Calculated properties

At the ωB97M-V//ωB97X-D3(BJ) level, dissociative ionization of gaseous Fe(CO)(NO) to Fe(NO)⁺ + CO + 2e⁻ by electron impact (remark: not checked against measurements; spin-contaminated) shows a thermochemical threshold energy at 0 K of 8.47 eV. According to ωB97M-V//ωB97X-D3(BJ), the gas-phase dissociative electron attachment e⁻ + PH2(OiPr) → PH2⁻ + OiPr (remark: not checked against measurements) has a thermochemical threshold energy at 0 K of 2.20 eV. According to B2GP-PLYP-D3(BJ)//ωB97X-D3(BJ), the gas-phase dissociative ionization e⁻ + In(iPr)2 → In(iPr)⁺ + iPr + 2 e⁻ (remark: not checked against measurements) has a thermochemical threshold energy at 0 K of 7.28 eV. At the B2GP-PLYP-D3(BJ)//ωB97X-D3(BJ) level, the gas-phase DEA reaction CF₂BrCF₂Br + e⁻ → CF₂BrCFBr + F⁻ (parent molecule: 1,2-dibromotetrafluoroethane) (remark: not checked against measurements) shows a thermochemical threshold energy at 0 K of 1.41 eV. According to ωB97M-V//ωB97X-D3(BJ), the gas-phase dissociative ionization e⁻ + ReMe4 → ReMe3⁺ + CH3 + 2 e⁻ (remark: not checked against measurements) has a thermochemical threshold energy at 0 K of 9.25 eV. According to r²SCAN-D4//ωB97X-D3(BJ), the gas-phase dissociative ionization e⁻ + SiF2(OMe) → SiF2 + OCH3⁺ (rearranged) + 2 e⁻ (remark: not checked against measurements) has a thermochemical threshold energy at 0 K of 10.41 eV. At the B2GP-PLYP-D3(BJ)//ωB97X-D3(BJ) level, the gas-phase dissociative electron attachment e⁻ + GaMe2(GeH3) → GaMe2 + GeH3⁻ (remark: not checked against measurements) shows a thermochemical threshold energy at 0 K of 1.42 eV. According to r²SCAN-D4//ωB97X-D3(BJ), the gas-phase ion-pair formation e⁻ + ZnCpCl → ZnCp⁺ + Cl⁻ + e⁻ (remark: not checked against measurements) has a thermochemical threshold energy at 0 K of 8.50 eV. According to ωB97M-V//ωB97X-D3(BJ), the gas-phase dissociative ionization e⁻ + GeCl3(StBu) → GeCl3 + StBu⁺ (rearranged) + 2 e⁻ (remark: not checked against measurements) has a thermochemical threshold energy at 0 K of 9.38 eV. According to PBE0-D3(BJ)//ωB97X-D3(BJ), the gas-phase dissociative ionization e⁻ + MoCpMe(CO) → MoMe(CO)⁺ + Cp + 2 e⁻ (remark: not checked against measurements; a ground state's spin is unsure) has a thermochemical threshold energy at 0 K of 10.72 eV. At the ωB97M-V//ωB97X-D3(BJ) level, F⁻ formation from gaseous LaF₂ by electron-induced ion-pair dissociation, leaving LaF⁺ (remark: not checked against measurements) shows a thermochemical threshold energy at 0 K of 8.76 eV. According to ωB97M-V//ωB97X-D3(BJ), the gas-phase dissociative ionization e⁻ + WO(NMe2)2 → WO(NMe2)⁺ + NMe2 + 2 e⁻ (remark: not checked against measurements; a ground state's spin is unsure; spin-contaminated) has a thermochemical threshold energy at 0 K of 11.39 eV. At the CCSD(T)//ωB97X-D3(BJ) level, the reaction TeBr(NH₂)(g) + e⁻ → TeBr⁻(g) + NH₂(g) (remark: not checked against measurements) shows a thermochemical threshold energy at 0 K of -0.06 eV. At the B2GP-PLYP-D3(BJ)//ωB97X-D3(BJ) level, the reaction RhO(OH)(g) + e⁻ → Rh(OH)⁻(g) + O(g) (remark: not checked against measurements; a ground state's spin is unsure) shows a thermochemical threshold energy at 0 K of 3.41 eV. According to B2GP-PLYP-D3(BJ)//ωB97X-D3(BJ), the gas-phase DEA reaction SnH₂Cl₂ + e⁻ → SnH₂Cl + Cl⁻ (remark: not checked against measurements) has a thermochemical threshold energy at 0 K of 0.35 eV. According to r²SCAN-D4//ωB97X-D3(BJ), the gas-phase dissociative electron attachment e⁻ + AlMe(NCO) → AlMe + NCO⁻ (remark: not checked against measurements) has a thermochemical threshold energy at 0 K of 0.65 eV. At the r²SCAN-D4//ωB97X-D3(BJ) level, the gas-phase dissociative electron attachment e⁻ + AuMe(PH3) → Au(PH3) + CH3⁻ (remark: not checked against measurements) shows a thermochemical threshold energy at 0 K of 3.17 eV. At the B2GP-PLYP-D3(BJ)//ωB97X-D3(BJ) level, the gas-phase dissociative electron attachment e⁻ + HfCl3(Me-amd) → HfCl2(Me-amd) + Cl⁻ (Me-amd: N,N'-dimethylacetamidinato) (remark: not checked against measurements) shows a thermochemical threshold energy at 0 K of 1.77 eV. According to B2GP-PLYP-D3(BJ)//ωB97X-D3(BJ), dissociative electron attachment to gas-phase RuH(PF₃)₄ forming PF₃⁻ and RuH(PF₃)₃ (remark: not checked against measurements) has a thermochemical threshold energy at 0 K of 2.36 eV. At the B2GP-PLYP-D3(BJ)//ωB97X-D3(BJ) level, the gas-phase dissociative electron attachment e⁻ + SiMe(SiH3) → SiMe⁻ + SiH3 (remark: not checked against measurements) shows a thermochemical threshold energy at 0 K of 1.78 eV. According to B2GP-PLYP-D3(BJ)//ωB97X-D3(BJ), the gas-phase dissociative ionization e⁻ + Ni(CO)3(thf) → Ni(CO)3 + THF⁺ + 2 e⁻ (thf: tetrahydrofuran) (remark: not checked against measurements) has a thermochemical threshold energy at 0 K of 10.11 eV. According to r²SCAN-D4//ωB97X-D3(BJ), the gas-phase dissociative electron attachment e⁻ + SnH2(OH)2 → SnH2(OH)⁻ + OH (remark: not checked against measurements) has a thermochemical threshold energy at 0 K of 1.80 eV. At the B2GP-PLYP-D3(BJ)//ωB97X-D3(BJ) level, the gas-phase DEA reaction SCl₂ + e⁻ → SCl + Cl⁻ (remark: not checked against measurements) shows a thermochemical threshold energy at 0 K of -1.04 eV. At the B2GP-PLYP-D3(BJ)//ωB97X-D3(BJ) level, electron-impact ion-pair formation from gas-phase SnF₂(OH)₂ yielding SnF₂(OH)⁺ and OH⁻ (remark: not checked against measurements) shows a thermochemical threshold energy at 0 K of 11.32 eV.